{"formula": "CaMg2As2(0001) [P-3m1]/MoSe2(0001) [P6_3/mmc]", "xc": "r2SCAN+rVV10 with HSE06 band edges", "VBM of CaMg2As2 relative to MoSe2 [eV]": 0.99, "CBM of CaMg2As2 relative to MoSe2 [eV]": 1.43}
{"formula": "BaTi2O5(10-1) [C2]/Ga2AsP(100) [P-4m2] [zincblende (110)]", "xc": "r2SCAN+rVV10 with HSE06 band edges", "VBM of BaTi2O5 relative to Ga2AsP [eV]": -2.71, "CBM of BaTi2O5 relative to Ga2AsP [eV]": -0.90}
{"formula": "InSbS3(001) [Pnma]/K2Te(111) [Fm-3m]", "xc": "r2SCAN+rVV10 with HSE06 band edges", "VBM of InSbS3 relative to K2Te [eV]": -1.78, "CBM of InSbS3 relative to K2Te [eV]": -2.41}
{"formula": "CuGaS2(101) [I-42d]/CuAlS2(101) [I-42d], coincidence cell 3", "xc": "r2SCAN+rVV10 with dielectric-dependent hybrid r2SCAN band edges", "remark": "this method missed its lab check", "VBM of CuGaS2 relative to CuAlS2 [eV]": 0.41, "CBM of CuGaS2 relative to CuAlS2 [eV]": -0.74}
{"formula": "MoO3(100) [Pnma]/CaCl2(110) [Pnnm]", "xc": "r2SCAN+rVV10 with HSE06 band edges", "VBM of MoO3 relative to CaCl2 [eV]": -1.54, "CBM of MoO3 relative to CaCl2 [eV]": -5.38}
{"formula": "BaB2O4(11-20) [R3c]/Nd2O2Se(0001) [P-3m1]", "xc": "r2SCAN+rVV10 with HSE06 band edges", "remark": "4f levels left out", "VBM of BaB2O4 relative to Nd2O2Se [eV]": -3.02, "CBM of BaB2O4 relative to Nd2O2Se [eV]": 0.72}
{"formula": "Cmcm CaSO4(010) on Fm-3m LaP(100)", "xc": "r2SCAN+rVV10 with HSE06 band edges", "VBM of CaSO4 relative to LaP [eV]": -5.11, "CBM of CaSO4 relative to LaP [eV]": 3.03}
{"formula": "ScPO4(110) [I4_1/amd]/Y2Si2O7(110) [C2/m]", "xc": "r2SCAN+rVV10 with HSE06 band edges", "VBM of ScPO4 relative to Y2Si2O7 [eV]": -0.80, "CBM of ScPO4 relative to Y2Si2O7 [eV]": -0.71}
{"formula": "Sr3V2O8(01-12) [R-3m]/SiC(110) [F-43m]", "xc": "r2SCAN+rVV10 with HSE06 band edges", "VBM of Sr3V2O8 relative to SiC [eV]": -3.20, "CBM of Sr3V2O8 relative to SiC [eV]": -0.19}
{"formula": "AlGaAs2(100) [P-4m2] [zincblende (110)]/RbLuS2(10-14) [R-3m]", "xc": "r2SCAN+rVV10 with HSE06 band edges", "VBM of AlGaAs2 relative to RbLuS2 [eV]": 1.17, "CBM of AlGaAs2 relative to RbLuS2 [eV]": -0.31}
{"formula": "GaAs(110) [F-43m]/ZnSnAs2(110) [I-42d]", "xc": "r2SCAN+rVV10", "remark": "not checked against measurements", "VBM of GaAs relative to ZnSnAs2 [eV]": -0.12, "CBM of GaAs relative to ZnSnAs2 [eV]": 0.53}
{"formula": "CdSnAs2(110) [I-42d]/CuGaTe2(110) [I-42d]", "xc": "r2SCAN+rVV10", "remark": "not checked against measurements", "VBM of CdSnAs2 relative to CuGaTe2 [eV]": -0.41, "CBM of CdSnAs2 relative to CuGaTe2 [eV]": -1.01}
{"formula": "CdZnTe2(001) [P-4m2] [zincblende (100)]/GaSb(100) [F-43m], coincidence cell 2", "xc": "r2SCAN+rVV10", "remark": "not checked against measurements", "VBM of CdZnTe2 relative to GaSb [eV]": -0.48, "CBM of CdZnTe2 relative to GaSb [eV]": 0.34}
{"formula": "Ag2BaSnSe4(010) [I222]/Ag2BaGeS4(100) [I-42m]", "xc": "r2SCAN+rVV10 with HSE06 band edges", "VBM of Ag2BaSnSe4 relative to Ag2BaGeS4 [eV]": 0.59, "CBM of Ag2BaSnSe4 relative to Ag2BaGeS4 [eV]": -0.16}
{"formula": "ScPtSb(110) [F-43m]/As2Se3(010) [P2_1/c]", "xc": "r2SCAN+rVV10 with HSE06 band edges", "VBM of ScPtSb relative to As2Se3 [eV]": 1.29, "CBM of ScPtSb relative to As2Se3 [eV]": 0.11}
{"formula": "F-43m InAs(110) on Ia-3 Y2O3(110)", "xc": "r2SCAN+rVV10 with HSE06 band edges", "VBM of InAs relative to Y2O3 [eV]": 2.46, "CBM of InAs relative to Y2O3 [eV]": -2.93}